Calculated properties

IrCo2CuAl4 [R-3m]; r²SCAN; ΔE_f -0.56 eV atom⁻¹
Sn6Si3C [I-4m2, No. 119], at 2 GPa; r²SCAN; (V − V_0)/V_0 -2.918 %
C10H6N2O4 [P-1, No. 2], at 1.5 GPa; r2SCAN+D3(BJ); lowest ω_opt(Γ) (< 0 if imaginary) 56.04 cm-1
EuAgTeF [P4/nmm], +1.5% uniaxial strain along [110]; HSE06; calculated bandgap energy 1.90 eV